Computed values

formula; case; method; remark; integrated spin magnetization in the atom's Voronoi volume [electrons]
Si-I; Sn_Si–V_Si, charge +1, spin 1/2, about C2h symmetry, nucleus: Sn with 6 Si at 2.87 to 2.89 Å, part of the defect, 2.87 Å from the atom with the most spin; r2SCAN on HSE06 geometries; sensitive to the k-mesh; -0.020